Simulation summary

DFT-PBEsol gives the band of the bend of OH bonded to Si (mixed with the Si-O stretch of OH bonded to Si; motion of the slab's own bonds; the lower in wavenumber of 2 such; 4 modes per cell) at the reacting site before the step Ge-O-H* + HfCl4 → Ge-O-HfCl3* + HCl (earlier: GeCl4 binds at O-H and loses Cl as HCl, then H2O replaces the grafted group's Cl with OH, releasing HCl (three times)) on hydroxylated α-cristobalite SiO2(101) (single silanols, 4.9 OH/nm²) (computational cell 1.6 nm² in area) (remark: not checked against measurements) an IIR per cell (E ⊥ surface) of 140 km/mol.